DFT results

Formula; Symmetry; Case; Method; Remark; Result
Si(100)-(2×1):H with one H per dimer atom versus amorphous SiO2 with 4.1 OH nm⁻²; -; initial uptake of tetrakis(ethylmethylamido)hafnium with no inhibitor, precursor supplied at 10 Pa; transition-state theory on ωB97M-V//r2SCAN+rVV10 (no better than guessing on published processes); "r2SCAN+rVV10 missed its lab check on sticking probabilities; first steps on ideal surfaces, not a film's selectivity; one patch of a glass that a learned potential made; the slab has a lower form; this approach missed its lab check on selectivity; uptake on SiO2 may be too high"; "log10 uptake selectivity (rate on H-terminated Si over rate on SiO2) at 150 °C -6.3; log10 uptake selectivity (rate on H-terminated Si over rate on SiO2) at 250 °C -6.4; log10 uptake selectivity (rate on H-terminated Si over rate on SiO2) at 350 °C -6.5"
a rearranged form of bare β-Ga2O3(010), after adsorbing 7.3 HCl per nm²; -; 1.37 nm² cell; r2SCAN+rVV10; "a rebuilt layer, which a real surface needn't reach; from a provisional projection"; "initial mean ICOHP of intact O–Ga backbonds, surface O later bonded to 1 added H -5.62 eV; back-bond strength as mean ICOHP after modification, intact O–Ga bonds of surface O bonded to 1 added H -5.31 eV"
amorphous In-Ga-Zn-O (In:Ga:Zn = 1:4:1); -; O atom (bonded to 2 In and 1 Zn at 1.97 to 2.15 Å), non-defective cell, melt-quench realization 1; DFT (r2SCAN); "such values missed their lab check; a learned potential made the glass; the sign means little, as η is near 1"; "nuclear quadrupole coupling constant C_Q of ¹⁷O -3.91 MHz; EFG asymmetry parameter η 1"
loss of H⁺ from [RuO2(OH)(H2O)2]⁺ to give [RuO(OH)4] in water; -; -; r2SCAN-D4/SMD//B3LYP-D4 with 12 explicit outer waters; "the same calculation in ωB97M-V/SMD missed its lab check; the method's mean absolute error on like measurements is 2.6 log units; a closed shell was kept, though an open one is lower; a structure keeps a stray imaginary mode"; ionisation constant pKa at 25 °C -1.4
non-polar orthorhombic (Pbcn) HfO2 with Ca on 3.12% of the cation sites, compensating vacancies on 1.56% of the O sites and uncompensated vacancies on 1.56% of the O sites; -; stress-free, Hf31CaO62 SQS supercell, one configuration; DFT (r2SCAN); not checked against measurements; "shortest cell edge in the pseudocubic setting 4.916 Å; median of the three pseudocubic lattice parameters 5.225 Å; longest pseudocubic lattice constant 5.727 Å"
the reaction CH3C(C)CHC(CH2)CH2* + O* → CH3C(C)CC(CH2)CH2* + OH* on Ru(10-15); -; -; optB88-vdW//rev-vdW-DF2; not checked against measurements; surface reaction energy ΔE, each adsorbate in its own cell 0.56 eV
beta-Si3N4; P63/m; vacancy of N next to interstitial H, charge -2, on the N site with 3 Si at 1.73 to 1.74 Å, atom: Si with 1 H at 1.54 Å, 3 N at 1.95 to 2.08 Å and 2 Si at 2.41 Å, 1.1 Å from the defect; DFT (r2SCAN); -; "net Bader charge on Si in the ground state 2.50 e; change in Si Bader charge relative to the perfect crystal -0.58 e"
InGaZnO4 (amorphous); -; "In atom (bonded to 5 O; 3.74 Å from the defect) at an O vacancy holding one H (charge -1; as H on metal; the missing O was bonded to 1 In and 2 Zn; nearest metals Zn at 1.9 Å, In at 2.2 Å, Zn at 2.4 Å, Ga at 3.0 Å and Zn at 3.5 Å)"; HSE06 on r2SCAN geometries; "such values missed their lab check, which had only other elements; a learned potential made the glass; metals trap two of the electrons, and in HSE06 such forms are almost never as stable as charge +1"; indium-115 quadrupolar coupling C_Q 231 MHz
Br adatom layer on the (321) face of molybdenum; -; in-plane cell area 1.11 nm²; rev-vdW-DF2; -; "work function for an areal density of 8.1 adsorbates per nm² 4.96 eV; adsorbate Bader charge, averaged over the adlayer, at 8.1 adsorbates/nm² -0.47 e; work function for an areal density of 9.0 adsorbates per nm² 4.85 eV; adsorbate Bader charge, averaged over the adlayer, at 9.0 adsorbates/nm² -0.45 e; work function for an areal density of 10.8 adsorbates per nm² 4.79 eV; adsorbate Bader charge, averaged over the adlayer, at 10.8 adsorbates/nm² -0.43 e"
amorphous SiOCN with 11 at.% H (Si40O40N18C10H14 model); -; one Cl2 molecule, most stable site in a single supercell, center 3.14 Å from the nearest unperturbed host atom, shortest guest–host distance d(Cl–H) = 2.40 Å, static; r2SCAN+rVV10; "the glass is a bond-switching model; for the intact gas, which may also react with the glass"; "highest harmonic vibrational wavenumber of the guest in the rigid glass 430 cm⁻¹; harmonic vibrational frequency of the guest's 2nd highest mode with the glass atoms frozen 140 cm⁻¹; 3rd highest harmonic vibrational wavenumber of the guest in the rigid glass 130 cm⁻¹; 4th highest harmonic eigenfrequency of the guest with the glass immobilised 90 cm⁻¹; 5th highest harmonic eigenfrequency of the guest with the glass immobilised 60 cm⁻¹; 6th highest harmonic eigenfrequency of the guest with the glass immobilised 40 cm⁻¹"
3C-SiC (F-43m) containing 1.5×10²¹ cm⁻³ of substitutional Ge_C (3.12% of the C sublattice); -; regularly spaced neutral dopants, constrained to the pristine r2SCAN cell, no SO coupling; DFT (r2SCAN); "not checked against measurements; the valence band edge is ill-defined"; "energy shift upon doping of the lowest component of the split valence band maximum -0.412 eV; share of the valence-band-edge spectral weight in the lowest split level 48 %; doping shift ΔE_v of the second-lowest-energy component of the split VB edge 0.499 eV; spectral weight in the next-to-lowest level arising from valence band edge splitting 49 %"
Ga in place of Al at the 180° domain wall on (21-30) in wurtzite AlN; -; an IDB* with a kink every 2½ cells, whose step moves those kinks, charge 0, one defect per 123 Å² of wall; r2SCAN+rVV10; not checked against measurements; "defect-to-DW binding energy (positive means attraction) 0.002 eV; absolute energy difference between the two domains 0.000 eV"
amorphous In-Ga-Zn oxide (In:Ga:Zn = 2:1:2); -; "H atom (neighbours Ga at 1.54 Å (which has 3 O); nearest O at 2.49 and 2.53 Å) at an O vacancy holding one H (charge +1; as H on metal; the missing O was bonded to 1 In and 2 Ga; nearest metals Ga at 2.1 Å, Ga at 2.4 Å, In at 2.7 Å, Zn at 3.2 Å and Zn at 3.2 Å)"; HSE06 on r2SCAN geometries; "such values missed their lab check, which had only other elements; a learned potential made the glass"; "²H C_Q 0.089 MHz; EFG asymmetry parameter η 0.08"
monoclinic ZrO2; P21/c; Si on Zr's site next to interstitial H, charge -1; DFT (r2SCAN); such values missed their lab check; "O 1s E_B(defective) − E_B(pristine) in the initial-state picture for an atom 3.7 Å from the defect centre -0.29 eV; O 1s E_B(defective) − E_B(pristine) in the initial-state picture for an atom 3.8 Å from the defect centre -0.05 eV; O 1s E_B(defective) − E_B(pristine) in the initial-state picture for an atom 4.4 Å from the defect centre -0.40 eV"
monoclinic As2Se3; P21/c; Cu on As's site, on the 4e site with 3 Se neighbours at a mean 2.43 Å, with the pure elements as reservoirs; hybrid DFT (HSE06); not checked against measurements; "formation energy (E_F = E_g/2) 0.81 eV; ground-state defect charge for E_F − E_V = E_g/2 -1 e; energy of formation for net charge +2 with the electron chemical potential at the VBM 0.03 eV; energy of formation for net charge -1 with the electron chemical potential at the VBM 1.84 eV; energy of formation for net charge -2 with the electron chemical potential at the VBM 3.22 eV"
Co (0001), bare; -; "reaction MoO2Cl2 → MoO2Cl* + Cl* at a full inhibitor layer of 3-hexyne (bound by hexyne → C6H9* + ½ H2; 3.4 per nm²), less one molecule per cell,, A = 1.47 nm² per cell"; rev-vdW-DF2//r2SCAN+rVV10; "not checked against measurements; from a constrained structure, not a true saddle; the reference layer relaxed to a lower form"; TS energy relative to separated reactants -2.36 eV
Cu (111), bare; -; "tetrakis(tert-butoxo)hafnium adsorbed on a full inhibitor layer of butylphosphonic acid (bound by BuPO3H2 → PC4H10O3* + ½ H2; 5.4 per nm²), A = 1.48 nm² per cell"; rev-vdW-DF2//r2SCAN+rVV10; not checked against measurements; E_ads of the molecule (negative = bound) -0.52 eV
aqueous-phase [Ti(C6H7O7)(OH)(H2O)3]2+; -; "distorted octahedral, singlet, ligand bound by 1 alcohol O and 1 carboxyl O, protonated at carboxyl O ×3; ligand, in any protonation state: citrate"; B3LYP-D4/C-PCM with no outer waters; -; highest harmonic vibrational frequency 3804 cm⁻¹
formation of Al(N(CH3)2)* and I* from Al(N(CH3)2)I* on the Al-terminated (110) facet of Al3Ta; -; -; optB88-vdW//rev-vdW-DF2; "the same calculation in rev-vdW-DF2 missed its lab check; the top lies below the separated reactants or products"; activation energy from the adsorbed reactant 0.64 eV
tungsten silicide (WSi2); I4/mmm; free-standing [110] NW (diameter 0.95 nm), 24-atom W8Si16 repeat unit; DFT (r2SCAN); partly reconstructed from the ideal cut; g(E_F), electronic density of states per atom at the Fermi level 0.287 states/(eV atom)
Pt3Hf2; I4/mmm; r2SCAN-relaxed structure; r2SCAN with spin–orbit coupling; the lattice has imaginary phonons at 295 K in one or more functionals; ⟨v_F⟩ 6.23 ×10⁵ m/s
GeSi3; P-4m2; substitutional Sr impurity at the Si site (SrSi), at the 2g position of the ordered alloy, a site surrounded by 2 Si and 2 Ge atoms at 2.38 Å on average; DFT (r2SCAN); may be far off, from a poor partition; "Q_Bader(Sr), q = 0 1.34 e; Q_Bader(Sr), q = -1 1.35 e; Q_Bader(Sr), q = -2 1.32 e"
α-aluminum(III) oxide; R-3c; substitutional Cd impurity at the Al site (CdAl), q = -1, defect density 1×10²⁰ cm⁻³, RTA at 300 K, without phonon-carrier scattering; HSE06 (partly with r2SCAN force constants) + T-matrix and Boltzmann transport; "the same calculation in r2SCAN missed its lab check on dopants that give free carriers; the defect's scattering is probably a little low; may not be converged in the phonon mesh"; "frequency below which phonons contribute 50% of κ_L 5.2 THz; phonon mean free path Λ corresponding to a normalized cumulative thermal conductivity of 50% 33 nm"
bare (111)-oriented platinum surface; -; ordered monolayer of the thiol C11H24S (R-SH → RS* + ½ H2, R = undecyl); rev-vdW-DF2; "not checked against measurements; a small difference, which magnifies errors"; "reaction energy per additional molecule as coverage goes from 3.75 to 4.28 nm⁻² (negative if favourable) -1.9 eV; reaction energy per additional molecule as coverage goes from 4.28 to 5.00 nm⁻² (negative if favourable) -1.4 eV"
fcc Au bicrystal boundary of Σ3 asymmetric tilt type, (22-1)∥(001), tilt axis [1-10]; -; -; DFT (r2SCAN); this method missed its lab check; "grain boundary energy 0.263 J m-2; excess volume divided by interface area, δV 0.23 Å"
diamond cubic elemental silicon; Fd-3m; substitutional Co (CoSi), charge 0, spin 1/2, about C3v symmetry, nucleus: Si with 4 Si at 2.35 to 2.38 Å, 3.81 Å from the atom with the most spin, mean of 6 alike; r2SCAN on HSE06 geometries; "not fully relaxed; may be spin-contaminated"; Voronoi spin population of the atom -0.010 electrons
clean Ge(001)-(2×1) surface, ε_xx = ε_yy = +1.5%; -; reaction AsH3(g) → AsH2* + H* (dissociative adsorption) at the two atoms of one dimer (bare Ge and bare Ge), A = 2.64 nm² per surface cell; rev-vdW-DF2//r2SCAN+rVV10; r2SCAN+rVV10 missed its lab check on barriers; "transition-state energy relative to the adsorbed state 0.70 eV; transition state energy with respect to the isolated reactants 0.08 eV; reverse barrier 1.48 eV"
amorphous indium-zinc oxide (1:5 In:Zn); -; "O atom (bonded to 3 In and 1 Zn; 2.98 Å from the defect) at an O vacancy holding one H (charge +1; as H on metal; the missing O was bonded to 1 In and 3 Zn; nearest metals Zn at 1.9 Å, Zn at 2.0 Å, In at 2.4 Å, Zn at 2.8 Å and Zn at 3.1 Å)"; DFT (r2SCAN); "not checked against measurements; a learned potential made the glass; without the cell's charged background, about 0.2 eV higher per unit of positive charge; with the core hole its sign may differ"; "initial-state contribution to the O 1s binding energy shift from the average over O atoms in the defect-free film 0.07 eV; initial-state O 1s core-level shift (CLS) from the same atom's binding energy in the pristine structure 0.08 eV"
Sc-doped InGaZnO4 (R3m, 25% of Zn sites substituted, 3.1×10²¹ cm⁻³); -; crystalline, separate Ga and Zn layers, periodic dopants (q = 0), undoped r2SCAN cell, w/o SOC; LAK on r2SCAN geometries; not checked against measurements; Fermi energy above the conduction band edge for jellium doping of the pure host to the same electron density 1.961 eV
isolated neutral S–Hf diatomic system; -; lowest state found, head-on (180° c.m. scattering), c.m. energies; scalar-relativistic Hartree-Fock; not checked against measurements; "internuclear separation at closest approach for E = 1000 eV 0.576 Å; internuclear separation at closest approach for E = 3000 eV 0.4066 Å"
CH3OH(ads) → CH3O(ads) + H(ads) on hexagonal MoSi2(10-11) (Si termination); -; -; harmonic transition-state theory on optB88-vdW//rev-vdW-DF2; the same calculation in rev-vdW-DF2 missed its lab check on barriers; "log10 of the forward rate constant in s⁻¹ at 200 °C 10.5; log10 of the forward rate constant in s⁻¹ at 300 °C 10.9; log10 of the forward rate constant in s⁻¹ at 400 °C 11.2; log10 of the reverse rate constant in s⁻¹ at 300 °C, per site at unit coverages -0.6; reactive sticking coefficient at 300 °C (log10) -0.6"
amorphous In-Ga-Zn oxide (In:Ga:Zn = 3:1:1); -; "In atom (neighbours O at 2.10, 2.11, 2.28 and 2.29 Å; nearest metal Ga at 3.21 Å; 2.12 Å from the defect) with the most spin in its sphere at an O vacancy (charge +1; the missing O was bonded to 4 In; nearest metals In at 2.1 Å, In at 2.2 Å, In at 2.6 Å, In at 2.6 Å and In at 3.7 Å)"; LAK on r2SCAN geometries; "a learned potential made the glass; it may ionize in a larger cell; this form is never the stable one in HSE06"; "spin-up minus spin-down s-electron count in the atomic PAW sphere 0.080 electrons; p-electron spin moment of the atom within its PAW sphere 0.048 electrons; d spin density integrated over the atom's PAW sphere 0.007 electrons"